Ga3Ir2La3Os (space group P-62m, No. 189) was studied in r²SCAN, where its mean atomic volume equals 21.0 A^3/atom.